Calculated properties

We ran SCAN+rVV10 on a Ca dopant on a Sn site in A15 Ta₃Sn (1 in 8) and found that its density of states N(E) averaged over approximately EF ± 0.4 eV is 0.881 states/eV per atom. We ran BLYP on LaScAgGa (F4̄3m) and found that its density of states N(E) averaged over approximately EF ± 0.4 eV is 0.990 states/eV per atom. We ran v2-sregTM on Fe2NiZnN (P4/mmm) and found that its density of states N(E) averaged over approximately EF ± 0.4 eV is 0.646 states/eV per atom, its spin polarization near the Fermi level is -41.96 % and its highest spin moment of any atom is 2.267 Bohr magnetons. When a Co dopant on an Ir site in D019 MoIr₃ (1 in 18) is calculated with DFT-PBEsol, the density of states N(E) averaged over approximately EF ± 0.4 eV is 0.649 states/eV per atom. We ran DFT-HSE06 on Y₂HfPt₃Si₄ (P4̄m2) and found that its density of states N(E) averaged over approximately EF ± 0.4 eV is 0.253 states/eV per atom. We ran r2SCAN+rVV10 on NbVW2 (F-43m) and found that its density of states N(E) averaged over approximately EF ± 0.4 eV is 0.824 states/eV per atom. When a neutral vacancy on the Al sublattice (site 1 of 3) in Ca₂IrPt₃Al₄ (P4̄m2) (30-atom cell) is calculated with DFT-r2SCAN, the density of states N(E) averaged over approximately EF ± 0.4 eV is 0.356 states/eV per atom. When a neutral C interstitial in Zr₄NiGe (I422) (24-atom cell) is calculated with DFT (LDA), the density of states N(E) averaged over approximately EF ± 0.4 eV is 1.028 states/eV per atom. When a neutral H interstitial in TiTaNb₆ (Amm2) (32-atom cell) is calculated with r2SCAN+SOC, the density of states N(E) averaged over approximately EF ± 0.4 eV is 1.303 states/eV per atom. When a Hg dopant on an Au site in Pd₃AuBi₆Sb₂ (R3̄) (1 in 4) is calculated with HSE03, the density of states N(E) averaged over approximately EF ± 0.4 eV is 0.403 states/eV per atom. When a Ta dopant on a Nb site in HfNbCS (P6̄m2) (1 in 8) is calculated with rev-vdW-DF2, the density of states N(E) averaged over approximately EF ± 0.4 eV is 0.341 states/eV per atom. When Nb₂ZrVB₃ (Cm) is calculated with DFT-r2SCAN, the density of states N(E) averaged over approximately EF ± 0.4 eV is 0.473 states/eV per atom, the arithmetic mean of the Voigt and Reuss shear moduli is 101.8 GPa, the E_VRH is 254.9 GPa, the formation energy referenced to the C2/m phases of Nb₂V₂B₃ and Nb₂Zr₂B₃ is 53.19 meV/atom, the Poisson's ratio (Voigt–Reuss–Hill average) is 0.252 and the longitudinal acoustic velocity (polycrystalline average) is 7.004 km/s.